Computed values

1. Ti₂C (dititanium carbide) (C2/m, no. 12), B_C, 1 in every 12 substituted: GGA-PBE density of states within about 0.4 eV of the Fermi level 0.639 states/eV per atom
2. Al₂GaInP₄ (P3m1, no. 156), P_In×, supercell of 32 atoms: GGA-PBEsol theoretical widest gap near the Fermi level 0.352 eV, theoretical gap between filled and empty levels 0.000 eV
3. AsAuCu₂S₃Se (Cm, no. 8): PET-OMat-S (machine-learned potential) shear modulus (Hill average) 14.53 GPa, Young's modulus (Hill average) 40.52 GPa, highest zone-centre vibration of the computed cell 297.6 cm⁻¹, energy of mixing from AuCu2AsS4 and AuCu2AsSe4 in the P-42m structure 3.747 meV/atom
4. CsF₂K₃O₆P₂ (Pmn2₁, no. 31): GGA-PBEsol (remark: doubtful: the cell and its end members may not have kept one structure) energy of mixing from K2PO3F and Cs2PO3F in the Pnma structure 21.20 meV/atom
5. AsPTe₃ (C2/m, no. 12), 2D sheet, N = 2 layers: r²SCAN electron affinity 4.11 eV
6. In3Ga3Se4S2, sheet: HSE06@PBE (remark: doubtful) electron affinity 3.82 eV
7. Mg3ZnO4 (P3m1), (11-20) surface, 6.6 Å film: HSE06@PBE ionization potential 6.97 eV
8. AlIn₆ (C2/m, no. 12), (1 0 0) facet, d_slab = 11.7 Å: r2SCAN+D3(BJ)-ATM (remark: doubtful) density of states within about 0.2 eV of the Fermi level 0.452 states/eV per atom
9. LaYO3 (P-3m1), (11-20) surface, 3.8 Å film: LDA electron affinity 1.78 eV
10. ordered Ta₀.₅Nb₀.₅P (Imm2, no. 44), (0 1 0) facet, d_slab = 5.0 Å: PET-OMAD-S (machine-learned potential) surface energy 2.92 J/m²
11. TaW₂ (Fmmm, no. 69), Nb_W, -1.2% (001) biaxial strain ({110} of the parent cubic lattice), 6.25% Nb-doped: GGA-PBE lattice constant a 3.177 Å, lattice constant b 4.519 Å, lattice constant c 13.81 Å, mean distance from the doped site to its 14 nearest neighbours 2.967 Å, change in volume per atom 0.202 %
12. Al₃As₂Ga₃PSb₃ (P31m, no. 157): PBE+D3(BJ) hole mass (harmonic mean over directions) 0.152 m_e, energy of mixing from GaAlAsSb and GaAlPSb in the P3m1 structure -1.520 meV/atom, shear modulus (Hill average) 35.85 GPa, Young's modulus (Hill average) 90.22 GPa, highest zone-centre vibration of the computed cell 378.8 cm⁻¹, Poisson's ratio (Hill average) 0.258
13. LiSc (P4/mmm, no. 123), (1 1 0) facet, d_slab = 12.5 Å: r2SCAN+rVV10 (remark: doubtful: it includes the strain energy of another functional's geometry) surface energy 0.97 J/m²
14. AlBPSb (I2₁2₁2₁, no. 24): MACE-MPA-0 (machine-learned potential) bulk modulus 79 GPa
15. Ca₂IN (R-3m, no. 166): HSE06@PBE theoretical widest gap near the Fermi level 3.479 eV, theoretical gap between filled and empty levels 3.479 eV
16. diamond-cubic germanium (Fd-3m, no. 227), P_Ge, 1 in every 32 substituted: GGA-PBE (remark: doubtful: it includes the strain energy of another functional's geometry) substitution energy 0.46 eV
17. GeO₈Zr₃ (I-42m, no. 121), In_Zr (8-fold site), 1 in every 6 substituted: GGA-PBE (remark: doubtful: the moment doesn't fit the electron count, so bands are partly filled on this k-mesh) net spin moment of the cell 0.780 μB, largest spin moment on one atom 0.066 μB
18. FeB-type hafnium monosilicide (Pnma, no. 62), (1 0 0) facet, d_slab = 10.2 Å: GGA-PBEsol surface energy 2.69 J/m²
19. C₂Mo₃N₂Ti (P3m1, no. 156): AM05 density of states within about 0.4 eV of the Fermi level 0.456 states/eV per atom, spin polarisation near the Fermi level -0.62 %, largest spin moment on one atom 0.090 μB
20. Sr₂N (strontium subnitride) (R-3m, no. 166): r2SCAN+D3(BJ) density of states within about 0.2 eV of the Fermi level 0.289 states/eV per atom, mean Fermi velocity 5.133 10⁵ m/s
21. InN₃Sc₂ (Immm, no. 71), (0 1 0) facet, d_slab = 4.5 Å: GGA-PBE (remark: doubtful: it includes the strain energy of another functional's geometry) surface energy 0.94 J/m²
22. α-tin monosulfide: GGA-PBEsol formation energy -0.51 eV per atom [expt.: formation enthalpy = -100 kJ/mol (298 K)]
23. F₄InNa (R-3m, no. 166), (11-20) facet, d_slab = 7.8 Å: SevenNet-0 (machine-learned potential) surface energy 0.32 J/m²
24. indium antimonide-I, (1 1 0) facet, d_slab = 14.1 Å: r²SCAN ionization potential 4.74 eV [expt.: ionisation energy = 4.77 eV (single crystal, (110) face, 300 K, p-type, 5e14 cm-3, photoelectric emission)]